First-principles data

Crystal & Symmetry & System & Theory & Density of states within about 0.2 eV of the Fermi level [states/eV per atom] & Spin polarisation near the Fermi level [%] & Largest spin moment on one atom [μB] & Mean in-plane stress, positive in tension [GPa] \\
\hline
Na$_{2}$ScTiO$_{4}$ & P2/m, no. 10 & +1.6% biaxial strain parallel to (001) & r2SCAN meta-GGA & 0.243 & 99.85 & 0.830 & 4.506 \\